First-principles data

## La2Ir3Sn (#166)
r2SCAN results
remark: metallic, and in good metals electrons carry most of the heat
B/G ratio: 3.68
longitudinal speed of sound: 3.90 km/s
transverse wave speed cT: 1.74 km/s
mean sound speed: 1.97 km/s
Debye characteristic temperature: 214 K
minimum lattice contribution to the thermal conductivity: 0.55 W/m-K

## Zr10Ga3Sb3 (#189)
r2SCAN results
remark: metallic, and in good metals electrons carry most of the heat
B/G ratio: 1.82
longitudinal speed of sound: 5.29 km/s
transverse wave speed cT: 2.98 km/s
mean sound speed: 3.31 km/s
Debye characteristic temperature: 355 K
minimum lattice contribution to the thermal conductivity: 0.81 W/m-K